Crystal & Case & Functional & Remark & Absolute IR intensity A per cell (E-field perpendicular to the surface) [km/mol] \\
\hline
Q³ α-cristobalite SiO₂(101) surface (4.9 SiOH nm⁻²) & band of the Si-O stretch of OH bonded to Hf and Si (one mode per cell) at the reacting site after the step Hf-O-H* + AlMe3 → Hf-O-AlMe2* + CH4 (earlier: HfCl4 binds at O-H and loses Cl as HCl, then H2O replaces the grafted group's Cl with OH, releasing HCl (three times)), A_cell = 1.6 nm² & r2SCAN+rVV10 & not checked against measurements; the product may have lower forms & 36 \\